DFT results

crystal  symmetry  case  method  remark  result
NiCuAl$_{3}$(11$\bar{2}$0) surface  R3m  5.5 Å film  DFT-LDA  -  work function 4.54 eV
Sc6RhTe2  P31m  neutral Sc-on-Te antisite, 27-atom cell  r2SCAN meta-GGA  -  mean outward shift of the defect site's first shell of neighbours 0.057 Å; largest shift of a host atom 0.412 Å
GaAl5P6  P31m  neutral Al vacancy (site 1 of 2), 36-atom cell  r2SCAN meta-GGA  doubtful: the moment doesn't fit the electron count, so bands are partly filled on this k-mesh  net spin moment of the cell 1.5 μB; largest spin moment on one atom 0.314 μB
AuAsO$_{4}$  C2/c  -  r2SCAN+D3(BJ)  -  electron effective mass 1.93 m_e
BaCaMnCoO5  I4/mmm  -  DFT (PBEsol)  doubtful  formation energy -2.14 eV/atom
Cs$_{2}$SnSb$_{2}$  C2/c  substitutional Bi on the Sb site (BiSb), 1 in 12  HSE06 hybrid DFT  -  calculated widest gap near the Fermi level 1.240 eV; calculated gap between filled and empty levels 1.240 eV
LaNiGa(11$\bar{2}$0) surface  P6$_{3}$/mmc  6.4 Å film  r2SCAN meta-GGA  -  surface energy 1.26 J/m2
rhombohedral nickel carbide  -  substitutional Cl on the C site (ClC), 1 in 8  PET-MAD-S 1.6 (machine-learned potential)  -  substitution energy 2.32 eV